Formula & Symmetry & System & experiment & Theory & Remark & Result \\
\hline
SrMg2Sb2 & P-3m1, no. 164 & - & - & r2SCAN+rVV10 & - & net spin moment 0.00 μB per atom \\
β-SeO2 & Pmc21 & - & SeO2 (downeyite, P42/mbc): density = 4.15 g/cm³ & r2SCAN+rVV10 & - & mass per unit volume 4.41 g/cc; energy above the lowest-energy combination of other phases -194 meV per atom; cohesive energy 3.55 eV/atom \\
AgMgF5 & C2/c, no. 15 & - & - & r2SCAN meta-GGA & - & mean atomic volume 13.3 Å^3/atom \\
NaMg2RhPd2 & P4/mmm, no. 123 & - & - & DFT (PBEsol) & - & mass per unit volume 6.68 g/cc; DOS at EF 0.26 per eV per atom \\
Ba4Pb3O10 & Cmce & - & - & r2SCAN meta-GGA & - & enthalpy of formation -2.04 eV/atom \\
Gd2IrPtH4 & Amm2, no. 38 & element: H & - & a learned potential, harmonic, on a structure that the potential relaxed and DFT didn't & - & lowest Γ-point optical phonon frequency from a machine-learned potential (negative if imaginary) 89 cm^-1; MLIP highest zone-center phonon frequency without the non-analytical correction 1820 cm^-1; lowest cell-doubling zone-boundary phonon frequency (MLIP, imaginary modes shown as negative) 49 cm^-1; imaginary soft-mode frequency from an ML potential (most negative value, 0 if none) 0 cm^-1; maximum phonon frequency (machine-learning potential) 1828 cm^-1; average phonon frequency from a machine-learning interatomic potential 651 cm^-1 \\
Sc2IrPd & Fm-3m, no. 225 & - & - & phonons alone in r2SCAN, at 300 K & - & r2SCAN electron mean free path at 300 K 16.9 nm \\
NaRh2NbO6 & C2/m & - & - & r2SCAN meta-GGA & without LO-TO splitting & ω_max(Γ) 626 cm^-1 \\
Ta5VRu2 & I4/mmm, no. 139 & - & - & r2SCAN+rVV10 & - & enthalpy of formation -0.30 eV/atom \\
SrCd2As2 & P-3m1, no. 164 & - & - & HSE06 hybrid DFT & - & calculated electronic band gap 0.87 eV \\
GaSi3P & Pmn21, no. 31 & - & - & r2SCAN meta-GGA & - & calculated Eg^dir 1.06 eV \\
Ca4PdCd3 & P4/mmm, no. 123 & - & - & DFT (PBEsol) & - & intrinsic resistivity at 300 K 14.1 μΩ cm \\